Simulation summary

Formula & Space group & Case & Method & Remark & Result \\
\hline
GaP & - & O substitutional on P, ground-state configuration in each charge state & HSE06 hybrid DFT & not checked against measurements & (+1/0) charge transition level above the VBM at -1.5% hydrostatic volume change 1.362 eV; (+1/0) charge transition level above the VBM at +1.5% hydrostatic volume change 1.408 eV; Fermi level above E_V at which the stable charge state changes between +1 and 0, for the lowest-energy defect orientation at -1% strain under uniaxial stress along [110] 1.313 eV; Fermi level above E_V at which the stable charge state changes between +1 and 0, for the lowest-energy defect orientation at +1% strain under uniaxial stress along [110] 1.356 eV \\
beta-Si₃N₄ & - & Nb substitutional on Si, ground-state configuration in each charge state & HSE06 hybrid DFT & the supercell may bias an open shell's anisotropy; not checked against measurements & (0/-1) charge transition level above the VBM at -1.5% hydrostatic volume change 3.948 eV; (0/-1) charge transition level above the VBM at +1.5% hydrostatic volume change 3.882 eV; Fermi level above E_V at which the stable charge state changes between 0 and -1, with -2% biaxial strain in the (001) plane 3.992 eV; Fermi level above E_V at which the stable charge state changes between 0 and -1, with +2% biaxial strain in the (001) plane 3.825 eV; Fermi level above E_V at which the stable charge state changes between 0 and -1, for the lowest-energy defect orientation at -1% strain under uniaxial stress along [100] 3.924 eV; Fermi level above E_V at which the stable charge state changes between 0 and -1, for the lowest-energy defect orientation at +1% strain under uniaxial stress along [100] 3.860 eV \\
AlN & - & C substitutional on Al, ground-state configuration in each charge state & HSE06 hybrid DFT & a charge isn't stable at this strain; not checked against measurements & (0/-1) charge transition level above the VBM at -1.5% hydrostatic volume change 4.035 eV; Fermi level above E_V at which the stable charge state changes between 0 and -1, with -2% biaxial strain in the (001) plane 4.155 eV \\
MgO & - & B–H complex (B_Mg–Hᵢ), ground-state configuration in each charge state & HSE06 hybrid DFT & not checked against measurements & (+2/0) charge transition level above the VBM at -1.5% hydrostatic volume change 3.305 eV; (+2/0) charge transition level above the VBM at +1.5% hydrostatic volume change 3.344 eV; defect level (+2/0) above E_v with -2% biaxial strain in the (001) plane, in the energetically preferred orientation 3.259 eV; defect level (+2/0) above E_v with +2% biaxial strain in the (001) plane, in the energetically preferred orientation 3.360 eV; Fermi level above E_V at which the stable charge state changes between +2 and 0, for the lowest-energy defect orientation at -1% strain under uniaxial stress along [110] 3.290 eV; Fermi level above E_V at which the stable charge state changes between +2 and 0, for the lowest-energy defect orientation at +1% strain under uniaxial stress along [110] 3.287 eV \\
4H-SiC & P6₃mc & Ti substitutional on Si, ground-state configuration in each charge state & HSE06 hybrid DFT & not checked against measurements & (0/-1) charge transition level above the VBM at -1.5% hydrostatic volume change 3.059 eV; (0/-1) charge transition level above the VBM at +1.5% hydrostatic volume change 2.956 eV; Fermi level above E_V at which the stable charge state changes between 0 and -1, with +2% biaxial strain in the (001) plane 2.766 eV; Fermi level above E_V at which the stable charge state changes between 0 and -1, for the lowest-energy defect orientation at -1% strain under uniaxial stress along [100] 2.952 eV; Fermi level above E_V at which the stable charge state changes between 0 and -1, for the lowest-energy defect orientation at +1% strain under uniaxial stress along [100] 2.928 eV \\
rutile GeO2 & P42/mnm & Ag on Ge's site, in its lowest form at each charge & HSE06 hybrid DFT & the supercell may bias an open shell's anisotropy; not checked against measurements & (+1/0) charge transition level above the VBM at -1.5% hydrostatic volume change 0.915 eV; (+1/0) charge transition level above the VBM at +1.5% hydrostatic volume change 0.783 eV; Fermi level above E_V at which the stable charge state changes between +1 and 0, with -2% biaxial strain in the (001) plane 1.073 eV; Fermi level above E_V at which the stable charge state changes between +1 and 0, with +2% biaxial strain in the (001) plane 0.673 eV; defect level E(+1/0) − E_v, uniaxially stressed along [100] to -1% strain 0.881 eV; defect level E(+1/0) − E_v, uniaxially stressed along [100] to +1% strain 0.825 eV \\
CuAu-I ordered InGaAs₂ & P-4m2 & Si–H complex (Si_In–Hᵢ), ordered alloy, ground-state structure in each charge state & HSE06 hybrid DFT & the pair may not be bound; not checked against measurements & (+2/0) charge transition level above the VBM at -1.5% hydrostatic volume change 0.300 eV; (+2/0) charge transition level above the VBM at +1.5% hydrostatic volume change 0.394 eV; Fermi level above E_V at which the stable charge state changes between +2 and 0, with -2% biaxial strain in the (001) plane 0.198 eV; Fermi level above E_V at which the stable charge state changes between +2 and 0, with +2% biaxial strain in the (001) plane 0.458 eV; defect level E(+2/0) − E_v in the most stable orientation, uniaxially stressed to -1% strain along [100] in the tetragonal setting 0.279 eV; defect level E(+2/0) − E_v in the most stable orientation, uniaxially stressed to +1% strain along [100] in the tetragonal setting 0.355 eV \\
zinc-blende SiGe & F-43m & Zn on Si's site, an ordered alloy, in its lowest form at each charge & HSE06 hybrid DFT & not checked against measurements & (-1/-2) charge transition level above the VBM at -1.5% hydrostatic volume change 0.401 eV; (-1/-2) charge transition level above the VBM at +1.5% hydrostatic volume change 0.400 eV; defect level (-1/-2) above E_v with -2% biaxial strain in the (001) plane, in the energetically preferred orientation 0.374 eV; defect level (-1/-2) above E_v with +2% biaxial strain in the (001) plane, in the energetically preferred orientation 0.292 eV; Fermi level above E_V at which the stable charge state changes between -1 and -2, for the lowest-energy defect orientation at -1% strain under uniaxial stress along [110] 0.376 eV; Fermi level above E_V at which the stable charge state changes between -1 and -2, for the lowest-energy defect orientation at +1% strain under uniaxial stress along [110] 0.383 eV \\
C & Fd-3m & Mg on C's site, in its lowest form at each charge & HSE06 hybrid DFT & - & (0/-1) charge transition level above the VBM at -1.5% hydrostatic volume change 2.123 eV; (0/-1) charge transition level above the VBM at +1.5% hydrostatic volume change 2.103 eV; defect level (0/-1) above E_v with -2% biaxial strain in the (001) plane, in the energetically preferred orientation 2.052 eV; defect level (0/-1) above E_v with +2% biaxial strain in the (001) plane, in the energetically preferred orientation 1.878 eV; Fermi level above E_V at which the stable charge state changes between 0 and -1, for the lowest-energy defect orientation at -1% strain under uniaxial stress along [110] 2.043 eV; Fermi level above E_V at which the stable charge state changes between 0 and -1, for the lowest-energy defect orientation at +1% strain under uniaxial stress along [110] 2.067 eV \\
monoclinic HfO₂ & P2₁/c & W–H complex (W_Hf–Hᵢ), ground-state configuration in each charge state & HSE06 hybrid DFT & the supercell may bias an open shell's anisotropy; not checked against measurements & (0/-1) charge transition level above the VBM at -1.5% hydrostatic volume change 4.791 eV; (0/-1) charge transition level above the VBM at +1.5% hydrostatic volume change 4.573 eV; Fermi level above E_V at which the stable charge state changes between 0 and -1, with -2% biaxial strain in the (001) plane 4.850 eV; Fermi level above E_V at which the stable charge state changes between 0 and -1, with +2% biaxial strain in the (001) plane 4.536 eV; defect level E(0/-1) − E_v, uniaxially stressed along [100] to -1% strain 4.764 eV; defect level E(0/-1) − E_v, uniaxially stressed along [100] to +1% strain 4.575 eV \\
low quartz (SiO₂) & - & C–O complex (C_Si–Oᵢ), ground-state configuration in each charge state & HSE06 hybrid DFT & the supercell may bias an open shell's anisotropy; not checked against measurements & (+1/0) charge transition level above the VBM at -1.5% hydrostatic volume change 1.752 eV; (+1/0) charge transition level above the VBM at +1.5% hydrostatic volume change 1.754 eV; Fermi level above E_V at which the stable charge state changes between +1 and 0, with -2% biaxial strain in the (001) plane 1.707 eV; Fermi level above E_V at which the stable charge state changes between +1 and 0, for the lowest-energy defect orientation at -1% strain under uniaxial stress along [100] 1.762 eV; Fermi level above E_V at which the stable charge state changes between +1 and 0, for the lowest-energy defect orientation at +1% strain under uniaxial stress along [100] 1.748 eV \\
Si & - & Ru interstitial, ground-state configuration in each charge state & HSE06 hybrid DFT & the spin is unsure & (+1/0) charge transition level above the VBM at -1.5% hydrostatic volume change 0.118 eV; (+1/0) charge transition level above the VBM at +1.5% hydrostatic volume change 0.115 eV; defect level (+1/0) above E_v with -2% biaxial strain in the (001) plane, in the energetically preferred orientation 0.107 eV; defect level (+1/0) above E_v with +2% biaxial strain in the (001) plane, in the energetically preferred orientation 0.006 eV; Fermi level above E_V at which the stable charge state changes between +1 and 0, for the lowest-energy defect orientation at -1% strain under uniaxial stress along [110] 0.064 eV; Fermi level above E_V at which the stable charge state changes between +1 and 0, for the lowest-energy defect orientation at +1% strain under uniaxial stress along [110] 0.090 eV \\